Simulation summary

compound & case & theory & remark & energy of the proposed path's top relative to the gas-phase reactant [eV] \\
\hline
decomposition of surface-bound AlBr3 to surface-bound AlBr2 and bromine adatom on Mo(321) & - & RPBE//rev-vdW-DF2 & no saddle, as the path falls straight to the products; a reactant or product has no intact minimum; further bonds break past the saddle & -2.24 \\
C2H2(ads) → 2 CH(ads) on Ir(111) with 3.9 preadsorbed C atoms per nm² & surface cell area 1.03 nm² & r2SCAN+rVV10//rev-vdW-DF2 & the same calculation in rev-vdW-DF2 missed its lab check on clean surfaces' barriers; the search may have missed a lower arrangement of the layer; the barrier may be far too high, as the top wasn't joined to the reactant; any barrier to entering the layer is left out; no saddle, as the path falls straight to the products & -1.97 \\